Simulation summary

Task: estimate the r2SCAN+rVV10 result for C₉H₁₂INO₃ (space group P2₁, #4).
Answer: B/G 2.60, compressional wave velocity 3.51 km/s, transverse elastic wave velocity v_t 1.77 km/s, Debye sound velocity v_D 1.98 km/s, Debye temperature θ_D 274 K and minimum lattice thermal conductivity κ_min 0.84 W m-1 K-1

Q: What does r2SCAN+U give for MgCr₃(SO₄)₆ (space group R3, #146)?
A: The B/G is 1.45, the compressional wave velocity is 6.18 km/s, the transverse elastic wave velocity v_t is 3.71 km/s, the Debye sound velocity v_D is 4.10 km/s, the Debye temperature θ_D is 526 K and the minimum lattice thermal conductivity κ_min is 1.4 W m-1 K-1.